Formula	System	Method	Remark	Result
reaction Ru(C6H6)(chd)* → Ru(cyclo[CCHCHCHCHCH])(chd)* + H* on Ru(10-15) precovered with 5.9 CO per nm²	1.69 nm² cell, chd: 1,3-cyclohexadiene	harmonic transition-state theory on r2SCAN+rVV10//rev-vdW-DF2	the same calculation in rev-vdW-DF2 missed its lab check on clean surfaces' barriers; an adsorbate's ring lies on the surface, and has nearly left its metal; may be too fast, as any rise to the separated fragments isn't counted	log10(k1/s⁻¹), forward step, T = 200 °C 7.1; log10(k1/s⁻¹), forward step, T = 300 °C 8.2; log10(k1/s⁻¹), forward step, T = 400 °C 8.9
(101) surface of α-cristobalite SiO2 with 4.9 Q³ silanols/nm²	band of the bend of OH bonded to Si (mixed with the Si-O stretch of OH bonded to Si; the higher in wavenumber of 2 such; one mode per cell) at the reacting site before the step O-HfCl3* + N2H4 → O-HfCl2(NHNH2)* + HCl (earlier: HfCl4 binds at O-H and loses Cl as HCl), cell area 1.6 nm²	DFT (PBEsol)	not checked against measurements; rough, from few k-points	IR intensity per cell summed over both in-plane directions 93 km/mol